Simulation summary

Formula; Space group; Method; Result
Cu3TaTe4(100) (P-43m)/Cu2HgSiTe4(001) (I-42m) heterointerface; -; r2SCAN+rVV10 with HSE06 band edges; "valence band offset of Cu3TaTe4 with respect to Cu2HgSiTe4 -0.445 eV; conduction band offset of Cu3TaTe4 with respect to Cu2HgSiTe4 0.494 eV"
LiSiSe2; P-1, No. 2; HSE06; computed Eg 2.57 eV
CuBS2(103) (I-42d) on an InSb(100) (F-43m) substrate; -; r2SCAN+rVV10; "work of separation 0.635 J/m2; shortest distance across the interface 2.48 Å; interfacial dipole shift 0.345 eV"
SnF4(001) (I4/mmm) on a Ge3N4(10-10) (P31c) substrate; -; r2SCAN+rVV10; "work of separation 0.441 J/m2; shortest distance across the interface 1.71 Å; interfacial dipole shift 2.61 eV"